Simulation summary

gas-phase dissociation SbEt⁺ → Sb⁺ + C2H5 by ωB97M-V//ωB97X-D3(BJ) (remark: not checked against measurements; an atom's spin-orbit lowering may be too small) -> dissociation energy at 0 K 2.77 eV
TiN (space group Fm-3m), step along [010] on the (100) surface, unreconstructed, one layer high, from the vicinal (201) surface with terraces 4.2 Å wide, for the Ti atom with 4 neighbours within 2.53 Å by PBEsol -> outward displacement from the bulk site (normal to the vicinal surface) -0.17 Å, mean change in its bond lengths from the bulk -3.9 %, centre of its occupied d states (relative to the Fermi level) -3.33 eV
aqueous complexation reaction [Pb(H2O)6]2+ + NH3 = [Pb(NH3)(H2O)5]2+ + H2O by PBE0-D3(BJ)/SMD//B3LYP-D4 with 12 explicit outer waters (remark: the same calculation in ωB97M-V/SMD missed its lab check; the method's mean absolute error on like measurements is 2.2 log units) -> log10 of the binding constant at 25 °C 3.3
an isolated pair of neutral Na and Hg atoms, lowest electronic state found, spin-unrestricted by scalar-relativistic r2SCAN -> net number of unpaired spins (1.2 Å apart) 1, net number of unpaired spins (1.3 Å apart) 1, net number of unpaired spins (1.4 Å apart) 1, net number of unpaired spins (1.5 Å apart) 1, net number of unpaired spins (1.6 Å apart) 1, net number of unpaired spins (1.8 Å apart) 1
gas-phase reaction CuCp(PH3) → CuCp + PH3 by a collision-limit estimate on CCSD(T)//PBE0-D3(BJ) (remark: not checked against measurements) -> log10 of an upper bound on the high-pressure rate constant in s⁻¹ (200 °C) -2.4, log10 of an upper bound on the high-pressure rate constant in s⁻¹ (300 °C) 1.1, log10 of an upper bound on the high-pressure rate constant in s⁻¹ (400 °C) 3.6
one Mo atom on a substrate-free 1H-MoSe2 single layer with an isolated Se vacancy in the upper atomic plane of Se by HSE06+rVV10 on r2SCAN+rVV10 geometries (remark: the same calculation in r2SCAN+rVV10 missed its lab check; the top is a crossing of two electronic states) -> energy relative to the free atom (at the transition state for passing through) -0.82 eV, energy relative to an adatom on the pristine sheet (at the transition state for passing through) 0.19 eV
beta-Si3N4 (space group P63/m), interstitial Pt, net spin 0 μB at charge +2 and 1 μB at charge +1 by DD-r2SCAN (remark: the spin is unsure; a lower electronic state was found; such values missed their lab check) -> vertical emission energy if radiative (electron capture at charge +2) 4.56 eV, vertical photoionization energy (electron release from charge +1) 6.71 eV, vertical emission energy if radiative (hole capture at charge +1) 0.24 eV, vertical photoionization energy (hole release from charge +2) 2.39 eV
the gas-phase reaction Se(SiH3)Cl → SeCl + SiH3 by ωB97M(2)//PBE0-D3(BJ) -> bond dissociation enthalpy at 298 K 299.4 kJ/mol
decomposition of chemisorbed or physisorbed AlCl3I to surface-bound AlCl3 and I on Al/Sc-terminated Al3Sc(111) by rev-vdW-DF2 (remark: this method puts whole depositions too far uphill) -> reaction energy (each species adsorbed separately) -0.68 eV
an isolated pair of neutral As and W atoms, lowest electronic state found, head-on collision, by centre-of-mass energy by scalar-relativistic Hartree-Fock (remark: not checked against measurements) -> distance of closest approach (at 1000 eV) 0.669 Å, distance of closest approach (at 3000 eV) 0.4945 Å
amorphous In-Ga oxide (In:Ga = 3:1), Ga atom (with a share of the trapped electrons; neighbours O at 1.83, 1.88 and 2.03 Å; nearest metal In at 2.70 Å; 2.69 Å from the defect) at an O vacancy holding one H (charge -1; as H on metal; the missing O was bonded to 1 In and 2 Ga; nearest metals Ga at 1.8 Å, In at 2.0 Å, Ga at 2.7 Å, Ga at 3.0 Å and Ga at 3.5 Å) by r2SCAN (remark: such values missed their lab check; a learned potential made the glass; it may ionize in a larger cell; metals trap two of the electrons, and in HSE06 such forms are almost never as stable as charge +1) -> quadrupole coupling C_Q of ⁷¹Ga 22.2 MHz, field-gradient asymmetry η 0.47
amorphous Al2O3 between TiN(001) electrodes with 5.2 more O per nm², added N atom (bonded to 1 N at 1.35 Å, 1 Al at 1.88 Å and 2 Ti at 1.96 to 2.05 Å; 1.0 Å outside the electrode's outer plane) at interstitial N (1.0 Å outside the electrode's outer plane) in a stack by r2SCAN ΔSCF (remark: atoms' shifts narrowly missed their lab check; one small model of the interface; the stack has a lower, rebuilt form; includes a wider rearrangement of the stack; atoms move off their sites) -> core-level N 1s binding energy (from the Fermi level, calibrated to one measured line) 397.50 eV, core-level N 1s binding-energy shift (relative to the mean line inside the electrode without the defect) 0.21 eV